Relaxed structures from a DFT study of interstitial O near the interface of amorphous HfO2 on amorphous Al2O3

They can include metastable forms and reference structures, such as a clean host or a free molecule. Learned potentials proposed many of the starting structures, and made any amorphous part.

A periodic cell (Al52Hf40O159, charge +2), relaxed in r2SCAN:
251
Lattice="11 0 0 0 11 0 0 0 23.3476" pbc="T T T"
Al 3.302 7.102 0.028
O 0.711 4.471 0.108
Hf 0.041 6.508 0.186
Hf 4.669 2.287 0.427
Hf 1.163 9.43 0.35
O 9.616 3.054 0.482
O 3.758 5.389 0.532
O 2.39 0.12 0.568
O 7.085 7.232 0.651
Hf 8.137 1.782 0.78
Hf 4.505 9.97 0.962
O 10.075 8.226 1.105
Hf 8.068 8.909 1.065
O 1.714 7.513 1.197
O 4.38 7.771 1.389
O 8.584 10.941 1.484
O 7.457 4.97 1.62
O 0.916 1.88 1.661
Hf 5.362 5.788 1.847
O 6.31 9.788 1.758
O 4.402 1.13 2.011
O 5.048 3.729 2.032
O 10.212 5.691 2.039
Hf 10.959 3.716 2.065
O 0.95 9.678 2.398
O 6.998 1.68 2.594
Hf 2.329 0.694 2.712
O 3.473 9.918 2.687
O 1.591 4.298 2.905
Hf 2.899 7.985 3.046
Hf 10.66 8.084 3.081
O 8.441 8.943 3.144
O 3.84 6.152 3.333
Hf 8.354 5.212 3.396
Hf 7.37 10.816 3.351
O 9.489 3.446 3.514
O 6.523 6.425 3.549
Hf 5.333 2.516 3.618
O 1.232 6.971 3.737
O 3.437 1.865 4.096
O 9.404 6.892 4.214
O 7.011 3.859 4.304
O 8.964 0.459 4.436
O 1.206 0.79 4.391
Hf 2.319 5.206 4.418
O 6.287 9.651 4.641
O 4.385 4.366 4.675
Hf 7.479 7.898 4.729
O 10.834 9.009 4.904
Hf 8.393 2.414 5.037
O 3.262 8.403 4.959
O 6.503 1.398 5.14
Hf 10.715 10.962 5.441
O 1.817 3.541 5.501
O 7.775 5.955 5.71
O 4.992 3.417 5.772
Hf 5.757 5.633 5.829
Hf 2.453 1.552 5.956
O 5.801 7.602 6.01
Hf 4.625 9.312 5.99
O 4.13 0.299 6.061
O 10.246 1.943 6.124
Hf 10.637 7.216 6.13
O 10.206 5.14 6.15
O 1.502 6.102 6.15
O 8.586 8.639 6.177
O 4.178 2.933 6.801
O 1.376 10.97 6.759
O 8.159 3.185 6.853
O 4.029 5.659 7.034
Hf 0.767 4.207 7.101
Hf 5.667 1.167 7.245
O 0.966 8.236 7.379
O 9.904 10.584 7.408
Hf 8.554 5.103 7.498
O 7.72 0.822 7.583
Hf 7.947 9.816 7.59
O 5.893 10.132 7.619
O 6.466 5.098 7.661
O 1.678 2.425 7.771
Hf 2.62 7.009 7.824
O 9.609 6.988 7.848
O 3.724 8.764 7.862
Hf 9.458 1.797 8.057
O 10.143 3.79 8.383
Hf 0.675 9.982 8.405
O 1.504 5.421 8.524
O 3.933 0.867 8.614
Hf 4.884 4.396 8.724
O 5.873 2.536 8.763
O 0 0.871 9.344
O 8.377 9.203 9.366
O 8.496 5.495 9.545
Hf 4.295 9.986 9.451
Hf 2.256 1.768 9.62
O 4.135 6.101 9.559
O 3.21 3.644 9.666
O 2.166 10.436 9.733
Hf 9.489 7.355 9.884
O 10.977 8.787 9.946
O 8.845 2.235 9.964
O 2.151 7.41 9.992
O 5.775 8.537 10.078
O 5.951 0.042 10.3
Hf 2.121 5.342 10.441
O 0.836 3.744 10.537
Hf 9.625 4.045 10.527
O 5.699 4.097 10.733
Hf 5.637 1.986 10.754
O 10.662 6.068 10.996
Hf 4.578 7.274 11.114
Hf 7.278 9.642 11.07
O 3.77 1.562 11.203
Hf 10.217 0.85 11.29
O 3.639 9.093 11.282
Hf 1.526 8.956 11.414
O 8.446 7.911 11.514
O 1.331 1.444 11.563
O 8.279 0.3 11.745
O 8.307 4.458 12.047
O 10.2 2.696 12.111
Al 6.578 4.784 12.063
O 3.218 6.002 12.085
O 6.222 6.536 12.072
O 10.982 10.15 12.128
Al 0.909 3.158 12.227
O 6.476 2.117 12.612
Al 2.788 1.213 12.699
Al 10.788 6.291 12.78
O 1.132 7.496 12.867
Al 7.566 7.367 13.007
O 6.852 9.117 12.994
O 0.721 4.79 13.052
O 2.137 10.467 13.214
Al 8.137 1.362 13.303
O 2.278 2.897 13.357
O 4.282 0.638 13.596
O 9.121 6.341 13.559
O 9.827 0.747 13.684
Al 2.754 6.635 13.694
O 6.602 4.595 13.846
Al 0.344 10.697 13.899
Al 8.396 4.559 13.992
O 3.609 8.21 13.95
Al 5.636 1.589 14.125
Al 3.611 10.038 14.248
O 8.638 2.822 14.284
O 7.021 0.514 14.482
O 4.388 5.883 14.498
Al 1.547 4.09 14.674
O 6.789 7.308 14.742
Al 6.845 9.755 14.662
O 0.869 1.218 14.893
Al 10.222 2.127 14.915
Al 4.937 7.545 15.031
Al 5.401 4.616 15.123
O 1.947 5.845 15.092
O 10.836 9.642 15.218
O 10.839 3.835 15.302
O 5.198 9.513 15.295
O 5.227 2.804 15.363
O 8.231 9.2 15.611
O 8.43 5.202 15.793
O 3.096 10.832 15.759
Al 8.21 7.327 15.916
Al 2.202 1.353 16.037
O 2.414 3.207 15.989
O 9.981 7.082 16.214
O 9.654 1.22 16.326
Al 10.248 5.188 16.43
Al 9.335 10.42 16.356
Al 0.064 8.452 16.505
O 4.312 7.357 16.682
Al 2.277 6.253 16.833
O 5.854 4.891 16.874
Al 4.354 10.312 16.996
Al 5.512 2.396 17.141
O 1.629 7.916 17.157
O 7.25 2.85 17.346
Al 7.64 4.657 17.323
O 5.322 0.723 17.352
O 0.728 5.49 17.353
O 7.353 7.175 17.494
Al 8.511 1.655 17.561
O 10.347 9.683 17.634
O 8.023 10.974 17.614
O 2.5 1.55 17.745
Al 2.545 3.389 17.783
Al 5.608 7.628 17.828
O 9.586 4.374 17.931
O 3.198 5.178 17.921
O 5.516 9.342 18.032
O 2.967 10.069 18.191
O 4.419 3.164 18.412
Al 4.918 4.978 18.453
Al 2.131 8.656 18.686
Al 6.857 10.267 18.689
O 1.173 3.529 18.951
Al 0.158 5.024 19.02
O 9.111 2.057 19.14
O 7.609 5.12 19.068
Al 2.692 0.498 19.242
O 5.322 6.581 19.189
Al 10.697 10.368 19.227
Al 7.995 6.975 19.276
O 0.862 0.622 19.538
O 9.713 6.895 19.508
O 7.617 8.866 19.515
Al 8.808 3.84 19.585
O 0.692 8.988 19.675
O 1.111 6.239 19.96
O 3.06 7.904 19.954
O 6.693 0.427 20.106
Al 1.007 2.283 20.189
O 2.76 1.975 20.292
O 5.368 4.428 20.281
Al 3.987 3.199 20.373
Al 0.009 7.554 20.431
O 9.455 10.781 20.386
Al 8.261 1.272 20.53
O 10.261 4.237 20.532
O 3.771 10.621 20.554
Al 2.686 6.286 20.769
O 7.866 3.047 20.912
Al 5.717 6.086 20.994
O 7.259 6.972 21.021
O 2.986 4.509 21.121
Al 7.228 8.714 21.217
Al 3.971 8.871 21.162
Al 5.271 0.304 21.26
O 5.067 2.243 21.435
O 5.649 9.369 21.603
Al 6.384 3.492 21.651
O 4.317 6.954 21.74
O 0.442 2.372 21.892
Al 9.546 10.599 22.122
O 0.092 8.07 22.154
O 8.449 0.966 22.313
Al 10.338 3.837 22.306
O 6.364 5.092 22.444
O 1.937 6.31 22.429
O 8.399 9.276 22.428
O 9.411 5.513 22.729
O 3.102 8.926 22.821
Al 2.487 4.523 22.888
O 0.071 10.921 22.909
O 5.131 0.404 23.045
O 2.788 2.758 23.241
Al 1.301 1.498 23.267
O 6.6 2.729 23.327
Al 7.756 5.717 23.342

A periodic cell (Al52Hf40O159, charge -1, net moment 1 μB), relaxed in r2SCAN:
251
Lattice="11 0 0 0 11 0 0 0 23.3476" pbc="T T T"
O 0.787 4.507 0.142
Al 3.322 7.138 0.099
Hf 0.078 6.556 0.183
Hf 1.146 9.438 0.441
Hf 4.74 2.227 0.477
O 9.805 3.019 0.486
O 3.684 5.409 0.634
O 7.471 7.213 0.558
O 2.374 0.113 0.683
Hf 8.204 1.898 0.826
Hf 8.071 8.979 1.033
O 10.136 8.351 1.064
Hf 4.494 9.902 1.056
O 1.729 7.539 1.227
O 4.513 7.803 1.291
O 7.812 4.644 1.44
O 8.631 0.031 1.452
O 1.016 1.967 1.724
O 6.346 9.848 1.745
O 5.102 3.674 1.967
O 10.283 5.837 2.047
O 4.459 1.119 2.081
Hf 0.067 3.786 2.08
Hf 4.913 5.721 2.273
O 7.041 1.762 2.545
O 0.896 9.575 2.519
Hf 2.458 0.844 2.793
O 3.448 9.983 2.782
O 1.673 4.413 2.952
Hf 10.397 8.059 3.088
O 8.414 8.948 3.126
Hf 8.364 5.194 3.205
O 6.612 6.389 3.268
Hf 2.474 8.296 3.341
O 3.49 6.604 3.361
Hf 7.361 10.893 3.366
O 9.611 3.474 3.495
Hf 5.392 2.656 3.755
O 0.947 7.046 4.007
O 3.472 2.025 4.157
O 4.506 4.648 4.193
O 9.235 6.856 4.24
O 9.086 0.499 4.33
O 7.142 3.897 4.25
O 1.308 0.772 4.432
Hf 2.457 5.196 4.518
O 6.17 9.627 4.539
Hf 7.303 7.834 4.693
O 6.67 1.268 4.924
Hf 8.495 2.435 4.974
O 10.663 9.028 4.963
O 2.973 8.702 5.186
Hf 10.756 10.988 5.423
O 1.805 3.545 5.547
O 5.494 7.425 5.687
Hf 5.713 5.341 5.839
O 7.612 6.02 5.818
O 4.144 0.339 6.027
O 5.541 3.14 5.966
Hf 4.65 9.314 5.983
Hf 2.511 1.625 6.068
O 10.283 1.957 6.111
Hf 10.771 7.189 6.05
O 8.249 8.745 6.148
O 10.206 5.17 6.152
O 1.56 6.075 6.202
O 1.397 0.001 6.822
O 8.234 3.248 6.787
O 3.948 5.513 6.935
Hf 5.587 1.375 7.126
Hf 0.728 4.214 7.124
O 3.946 2.789 7.192
O 1.005 8.203 7.398
O 9.889 10.591 7.368
O 7.701 0.92 7.519
Hf 8.498 5.174 7.481
Hf 7.887 9.915 7.604
O 5.851 10.172 7.594
O 6.409 5.058 7.786
Hf 2.674 6.957 7.837
O 9.583 7.06 7.778
O 1.51 2.425 7.857
O 3.784 8.684 7.901
Hf 9.441 1.837 8.023
O 10.097 3.829 8.399
Hf 0.637 9.958 8.375
Hf 4.768 4.21 8.61
O 1.448 5.437 8.56
O 3.862 0.809 8.676
O 5.895 2.468 8.853
O 10.959 0.812 9.36
O 4.063 5.997 9.444
O 8.402 9.258 9.381
Hf 4.303 9.974 9.429
O 8.488 5.535 9.539
Hf 2.227 1.706 9.622
O 3.127 3.591 9.783
Hf 9.471 7.377 9.828
O 2.128 10.367 9.751
O 0.003 8.735 9.948
O 8.854 2.225 9.963
O 2.229 7.391 10.046
O 5.796 8.488 10.051
O 5.926 0.001 10.348
Hf 9.589 4.06 10.511
Hf 2.089 5.296 10.453
O 0.737 3.765 10.562
Hf 5.605 1.96 10.797
O 5.605 4.043 10.792
O 10.628 6.087 10.989
Hf 4.527 7.218 10.98
Hf 7.266 9.62 11.057
O 3.745 1.498 11.237
Hf 10.184 0.845 11.269
O 3.668 9.059 11.288
Hf 1.54 8.955 11.384
O 8.415 7.88 11.487
O 1.295 1.448 11.571
O 8.262 0.291 11.759
O 8.258 4.459 12.037
O 10.148 2.677 12.137
Al 6.521 4.781 12.05
O 3.224 5.98 12.086
O 6.161 6.529 12.051
O 10.965 10.142 12.12
Al 0.854 3.153 12.228
Al 2.757 1.215 12.71
O 6.473 2.092 12.651
Al 10.766 6.302 12.759
O 1.127 7.485 12.87
Al 7.523 7.35 12.972
O 6.861 9.107 12.999
O 0.68 4.79 13.058
O 2.127 10.462 13.2
Al 8.124 1.351 13.307
O 2.244 2.908 13.345
O 9.097 6.341 13.554
O 4.244 0.657 13.652
O 9.797 0.719 13.719
Al 2.734 6.64 13.675
O 6.586 4.607 13.842
Al 0.327 10.68 13.875
Al 8.375 4.554 13.962
O 3.563 8.211 13.999
Al 5.63 1.574 14.153
Al 3.585 10.028 14.248
O 8.625 2.821 14.296
O 7.017 0.5 14.506
O 4.372 5.888 14.518
Al 1.539 4.082 14.662
O 6.773 7.302 14.736
Al 6.848 9.739 14.659
O 0.87 1.205 14.869
Al 10.214 2.116 14.907
Al 4.921 7.55 15.031
Al 5.398 4.628 15.124
O 1.938 5.832 15.083
O 10.843 9.632 15.216
O 10.842 3.816 15.308
O 5.197 9.511 15.287
O 5.229 2.824 15.358
O 8.24 9.184 15.601
O 8.429 5.203 15.781
O 3.055 10.778 15.769
Al 8.216 7.306 15.886
Al 2.198 1.325 16.025
O 2.411 3.184 15.973
O 9.99 7.074 16.201
O 9.672 1.214 16.329
Al 9.341 10.415 16.339
Al 10.247 5.174 16.42
Al 0.068 8.447 16.507
O 4.333 7.385 16.694
Al 2.261 6.238 16.82
O 5.866 4.895 16.871
Al 4.365 10.288 16.98
Al 5.513 2.399 17.124
O 1.637 7.907 17.152
O 5.29 0.732 17.264
O 7.254 2.84 17.338
Al 7.648 4.646 17.314
O 0.717 5.493 17.353
O 7.379 7.174 17.483
Al 8.519 1.647 17.554
O 10.348 9.687 17.628
O 8.017 10.971 17.586
O 2.494 1.526 17.73
Al 2.566 3.364 17.768
Al 5.637 7.632 17.828
O 9.586 4.341 17.902
O 3.205 5.168 17.88
O 5.564 9.353 18.031
O 2.994 10.049 18.192
O 4.42 3.158 18.378
Al 4.915 4.977 18.446
Al 2.157 8.638 18.687
Al 6.92 10.235 18.71
O 1.195 3.528 18.928
Al 0.174 5.026 19.027
O 9.149 2.03 19.118
O 7.636 5.116 19.051
Al 2.708 0.485 19.241
O 5.331 6.577 19.173
Al 10.712 10.363 19.232
Al 8.043 6.956 19.259
O 0.881 0.614 19.54
O 9.772 6.821 19.476
O 7.726 8.857 19.493
Al 8.83 3.817 19.561
O 0.698 8.963 19.642
O 1.156 6.217 19.97
O 3.075 7.901 19.966
O 6.727 0.402 20.103
Al 1.024 2.291 20.184
O 5.346 4.427 20.249
O 2.776 1.979 20.253
Al 3.993 3.194 20.39
Al 0.04 7.53 20.428
O 9.49 10.792 20.395
Al 8.284 1.275 20.53
O 10.3 4.166 20.508
O 3.768 10.618 20.551
O 7.829 3.03 20.811
Al 2.724 6.291 20.816
Al 5.753 6.079 20.991
O 7.287 6.982 20.961
O 2.999 4.498 21.159
Al 7.28 8.716 21.198
Al 3.973 8.868 21.189
Al 5.279 0.277 21.268
O 5.085 2.202 21.386
O 5.677 9.346 21.505
Al 6.389 3.458 21.623
O 4.338 6.927 21.743
O 0.549 2.393 21.905
O 0.089 8.075 22.124
Al 9.578 10.675 22.15
O 8.547 1.077 22.301
Al 10.437 3.843 22.321
O 6.457 5.065 22.357
O 1.968 6.342 22.445
O 8.399 9.375 22.392
O 9.521 5.471 22.671
O 3.08 8.941 22.819
Al 2.53 4.521 22.928
O 0.117 10.954 22.928
O 5.071 0.319 23.045
O 6.625 2.653 23.244
Al 1.345 1.505 23.323
O 2.862 2.747 23.272
Al 7.838 5.623 23.318

A periodic cell (Al52Hf40O159, charge -1, net moment 1 μB), relaxed in r2SCAN:
251
Lattice="11 0 0 0 11 0 0 0 23.3476" pbc="T T T"
O 6.584 2.659 0.026
O 0.702 4.475 0.13
Al 3.385 7.106 0.129
Hf 10.976 6.516 0.233
Hf 1.181 9.506 0.313
Hf 4.656 2.195 0.445
O 2.417 0.16 0.478
O 9.614 2.983 0.526
O 3.781 5.415 0.65
O 6.995 7.188 0.645
Hf 8.139 1.693 0.865
Hf 4.447 9.988 1.039
O 8.867 10.803 0.999
O 1.387 7.643 1.225
Hf 8.024 8.896 1.174
O 9.84 7.975 1.328
O 4.433 7.745 1.526
O 0.93 1.867 1.609
O 7.506 4.931 1.614
O 6.306 9.955 1.727
Hf 5.518 5.755 1.879
O 4.364 0.988 2.009
O 5.061 3.656 2.024
Hf 0.043 3.668 2.112
O 10.236 5.535 2.071
O 0.598 9.973 2.192
O 3.066 9.754 2.549
Hf 2.216 0.641 2.695
O 7.068 1.51 2.698
O 1.693 4.318 2.931
Hf 0.154 8.099 2.994
O 8.089 9.083 3.272
Hf 8.533 5.261 3.378
O 9.528 3.384 3.509
O 6.79 6.494 3.476
O 1.825 7.112 3.634
Hf 3.629 8.071 3.585
Hf 5.271 2.504 3.663
O 4.337 6.102 3.65
Hf 6.895 10.661 3.714
O 3.435 1.674 4.097
O 9.642 7.004 4.109
O 5.132 9.451 4.094
O 7.009 3.883 4.286
O 1.147 0.829 4.371
O 8.833 0.38 4.501
Hf 2.592 5.101 4.457
O 4.457 3.982 4.814
O 0.092 9.014 4.813
Hf 7.69 7.873 4.872
Hf 8.399 2.35 4.953
O 6.366 1.421 5.17
Hf 10.687 10.934 5.375
O 1.863 3.491 5.496
Hf 5.841 5.476 5.502
O 7.947 5.881 5.564
O 3.361 8.086 5.602
O 6.952 9.781 5.639
O 5.96 7.476 5.941
Hf 2.527 1.545 5.996
O 10.24 1.918 6.042
O 1.522 6.048 5.959
O 10.247 5.091 6.081
Hf 10.666 7.197 6.103
O 4.131 0.212 6.236
Hf 4.881 9.302 6.221
O 8.967 8.473 6.293
O 1.379 10.975 6.731
O 4.281 2.832 6.833
O 8.204 3.139 6.784
O 4.06 5.585 6.766
Hf 0.804 4.223 7.045
Hf 5.671 1.244 7.273
O 1.01 8.218 7.338
O 6.475 5.012 7.403
Hf 8.579 5.043 7.425
O 9.933 10.614 7.386
Hf 2.775 7.061 7.46
Hf 7.986 9.857 7.452
O 7.748 0.844 7.585
O 1.624 2.411 7.784
O 9.762 6.793 7.884
O 5.884 10.195 7.898
Hf 9.507 1.792 7.995
O 3.796 8.743 8.036
O 10.17 3.803 8.35
Hf 4.853 4.356 8.43
O 1.615 5.519 8.37
Hf 0.712 9.959 8.365
O 3.997 0.992 8.809
O 5.967 2.601 8.758
O 0.008 0.848 9.34
O 8.314 9.138 9.277
O 4.141 6.084 9.366
O 8.396 5.459 9.478
Hf 4.311 10.055 9.54
O 3.271 3.61 9.556
Hf 2.188 1.796 9.656
O 2.155 10.46 9.723
Hf 9.452 7.348 9.827
O 8.884 2.227 9.912
O 10.989 8.736 9.902
O 5.744 8.552 10.142
O 2.235 7.394 10.204
Hf 2.225 5.317 10.278
O 5.888 0.08 10.503
O 0.911 3.755 10.517
Hf 9.552 4.071 10.483
Hf 5.451 2.067 10.695
O 5.615 4.119 10.723
O 10.548 6.035 10.985
Hf 4.45 7.272 10.993
Hf 7.274 9.642 11.022
Hf 10.181 0.878 11.259
O 3.622 1.645 11.296
O 3.616 9.134 11.348
Hf 1.504 8.943 11.422
O 8.397 7.881 11.479
O 1.231 1.451 11.614
O 8.265 0.312 11.719
O 8.225 4.479 12.008
Al 6.488 4.818 12.024
O 10.147 2.752 12.064
O 3.206 5.895 12.067
O 6.109 6.561 12.053
O 10.906 10.132 12.112
Al 0.853 3.213 12.222
O 6.381 2.112 12.57
Al 2.674 1.226 12.759
Al 10.72 6.286 12.753
O 1.077 7.472 12.877
Al 7.48 7.372 12.958
O 6.866 9.132 12.979
O 0.605 4.787 13.112
Al 8.059 1.371 13.248
O 2.048 10.457 13.238
O 2.174 2.91 13.401
O 9.048 6.348 13.556
O 4.166 0.65 13.66
O 9.771 0.77 13.664
Al 2.696 6.584 13.659
O 6.544 4.616 13.82
Al 8.332 4.57 13.94
Al 0.252 10.679 13.884
O 3.505 8.186 13.983
Al 5.564 1.588 14.082
O 8.58 2.834 14.244
Al 3.522 10.016 14.258
O 6.957 0.52 14.45
O 4.322 5.875 14.513
Al 6.793 9.758 14.638
Al 1.467 4.071 14.702
O 6.717 7.308 14.728
O 0.797 1.192 14.915
Al 10.147 2.117 14.908
Al 4.866 7.543 15.021
Al 5.355 4.618 15.102
O 1.892 5.822 15.108
O 5.182 2.817 15.33
O 5.139 9.507 15.271
O 10.757 9.645 15.25
O 10.777 3.803 15.359
O 8.162 9.195 15.62
O 8.371 5.197 15.784
O 2.985 10.757 15.793
Al 8.15 7.31 15.885
O 2.348 3.172 16.014
Al 2.127 1.309 16.062
O 9.921 7.082 16.229
O 9.557 1.204 16.308
Al 10.182 5.173 16.447
Al 9.277 10.402 16.375
Al 10.998 8.456 16.547
O 4.27 7.375 16.688
Al 2.196 6.239 16.842
O 5.795 4.874 16.868
Al 4.294 10.281 16.995
Al 5.438 2.396 17.106
O 1.567 7.909 17.197
O 5.208 0.731 17.262
O 7.183 2.825 17.345
Al 7.581 4.63 17.308
O 0.645 5.507 17.398
O 7.31 7.156 17.483
Al 8.44 1.628 17.565
O 7.956 10.948 17.623
O 10.287 9.694 17.688
O 2.409 1.518 17.773
Al 2.492 3.363 17.801
Al 5.571 7.614 17.825
O 9.514 4.329 17.922
O 3.135 5.171 17.916
O 5.493 9.337 18.038
O 2.93 10.039 18.236
O 4.353 3.15 18.395
Al 4.853 4.961 18.453
Al 2.071 8.639 18.735
Al 6.859 10.194 18.727
O 1.119 3.541 18.968
O 7.553 5.093 19.049
O 9.085 1.999 19.132
Al 0.082 5.042 19.072
O 5.272 6.566 19.185
Al 2.627 0.477 19.274
Al 7.97 6.919 19.259
Al 10.603 10.351 19.338
O 9.703 6.797 19.488
O 7.646 8.802 19.514
O 0.799 0.601 19.582
Al 8.748 3.793 19.57
O 0.618 8.951 19.712
O 2.994 7.886 20.016
O 6.64 0.404 20.07
O 1.058 6.202 20.078
Al 0.942 2.284 20.192
O 2.706 1.978 20.297
O 5.3 4.406 20.275
Al 3.93 3.2 20.432
Al 8.224 1.222 20.535
O 10.185 4.188 20.543
Al 10.932 7.524 20.483
O 9.385 10.744 20.531
O 3.694 10.603 20.595
O 7.764 3.008 20.833
Al 2.642 6.288 20.874
Al 5.69 6.04 20.993
O 7.239 6.908 21
Al 5.24 0.251 21.244
O 2.953 4.518 21.204
Al 7.231 8.65 21.224
Al 3.955 8.843 21.191
O 5.02 2.216 21.463
O 5.642 9.337 21.474
Al 6.36 3.424 21.702
O 4.324 6.932 21.772
O 0.437 2.41 21.896
O 10.975 8.034 22.19
O 8.313 1.036 22.296
Al 10.307 3.821 22.354
O 6.342 5.039 22.445
Al 9.385 10.633 22.405
O 8.324 9.175 22.466
O 1.975 6.36 22.56
O 9.369 5.455 22.731
O 0.111 10.941 22.769
O 3.169 8.886 22.895
O 5.083 0.32 23.015
Al 2.497 4.549 22.99
Al 1.293 1.488 23.214
O 2.806 2.781 23.273
Al 7.734 5.701 23.336
